Simulation summary

COOH adsorbed on Ru(10-15) precovered with 0.6 cymene per nm², 1.69 nm² cell, cymene: p-cymene
functional: r2SCAN+rVV10//rev-vdW-DF2
remark: the same calculation in rev-vdW-DF2 missed its lab check on clean surfaces; the search may have missed a lower arrangement of the layer
formation energy E_f with respect to gaseous H₂O, CH₄ and H₂: 0.80 eV

chlorine interstitial defect in amorphous In-Ga-Zn oxide of metal composition In:Ga:Zn = 2:1:2, site in which it sits as a chloride ion with charge -1, bond lengths Cl–Zn 2.36/2.46 Å and Cl–In 2.64 Å, Fermi level at E_CBM, μ_Cl = ½E_tot(Cl₂)
functional: DFT (r2SCAN)
remark: a learned potential made the glass; not checked against measurements; one site in one model
defect formation energy E^f[X^q] for q = -1: -0.39 eV

SiI adsorbate on the silicon-terminated (110) face of Mo₃Si already covered by 17.7 additional silicon atoms per square nanometer, supercell area of 1.35 nm²
functional: rev-vdW-DF2
remark: this method missed its lab check on clean surfaces; the surface itself rearranges; the search may have missed a lower arrangement of the layer
formation energy E_f with respect to gaseous SiH₄, HI and H₂: -1.53 eV
coverage-induced change in adsorption energy from the clean surface (positive if weaker): 0.07 eV

one H2O molecule incorporated in a-Ga₂O₃ (intact or as two OH groups), at a site beside a void where it rests at charge 0 as two hydroxyls, with O bonded to Ga at 1.89 Å, Ga at 2.10 Å, and O bonded to Ga at 1.87 Å, Ga at 1.90 Å, Fermi level at the conduction band minimum, against water vapour
functional: HSE06 (relaxed in HSE06)
remark: a learned potential made the glass; not checked against measurements, and a related check on crystals missed; without dispersion; one site in one model; includes a lasting rearrangement of the glass
defect formation energy E^f[X^q] for q = 0: -0.75 eV

CHCHCCHCH adsorbed on Al/Cu-terminated η2-CuAl (001) (b < c < a axis convention)
functional: rev-vdW-DF2
remark: this method missed its lab check
ΔE_form (ref. CH₄(g) and H₂(g)): 5.68 eV

HCOO adsorbed on Cl-precovered Mo(321) with 7.2 Cl atoms per nm², supercell area of 1.11 nm²
functional: rev-vdW-DF2
remark: this method missed its lab check on clean surfaces
formation energy E_f with respect to gaseous H₂O, CH₄ and H₂: 0.71 eV
coverage-induced change in adsorption energy from the clean surface (positive if weaker): 1.14 eV

CH3CH2CH2CH2 adsorbed on Si-terminated TiSi(210) (axes b < c < a)
functional: rev-vdW-DF2
remark: this method missed its lab check
ΔE_form (ref. CH₄(g) and H₂(g)): 2.11 eV

SiHBr adsorbed on Sc/Si-terminated ScSi(010) (axes c < a < b)
functional: r2SCAN+rVV10//rev-vdW-DF2
remark: the same calculation in rev-vdW-DF2 missed its lab check; some starts fell apart, so it may be short-lived
formation energy E_f with respect to gaseous SiH₄, HBr and H₂: -1.69 eV